DFT results

Crystal & Symmetry & Theory & Computed direct band gap [eV] \\
\hline
tetragonal Cs$_2$CaMgCl$_6$ & P4/mmm & HSE06 & 6.48 \\
tetragonal HfNI & P4/nmm & r2SCAN+D4 & 2.64 \\
K4Na5Lu9O18 & C2/m & HSE06 & 5.37 \\
orthorhombic Li$_3$GaO$_3$ & C222$_1$ & HSE06 & 5.42 \\